At the hybrid DFT (HSE06) level, Hg2PdCu3 (P-3m1) shows an E_f of -0.08 eV per atom.

At the hybrid DFT (HSE06) level, InLa6Sn3 (Pmm2) (remark: doubtful: it relaxed to a cell whose proportions differ from the given one's by over 8%) shows an E_f of -0.74 eV per atom.

At the hybrid DFT (HSE06) level, Bi3Nb4Rh4Sb (P-43m) shows an E_f of -0.33 eV per atom.

According to MACE-MPA-0 (machine-learned potential), CuRhSnZr (F-43m) has an E_f of -0.53 eV per atom.

At the r2SCAN+SOC level, Cu4HfMgZn2 (P4/mmm) shows an E_f of -0.12 eV per atom.

According to DFT (PBEsol), Tm2In (P63/mmc) has an E_f of -0.42 eV per atom.

According to DFT-LDA, Al2CuMo (P4/mmm) has an E_f of -0.24 eV per atom.

At the MACE-MPA-0 (machine-learned potential) level, ordered HgS0.8Se0.2 (R3m) shows an E_f of -0.15 eV per atom.

At the DFT (PBEsol) level, Cu2VW (Cmmm) shows an E_f of 0.23 eV per atom.

At the vdW-DF2 level, YRuRhAs2 (I-4m2) shows an E_f of -0.53 eV per atom.

At the PET-OMat-S (machine-learned potential) level, CoPd5 (P4/mmm) (remark: not the ground state) shows an E_f of -0.01 eV per atom.

At the hybrid DFT (HSE06) level, Cl5Cs2OTa (I4mm) shows an E_f of -2.01 eV per atom.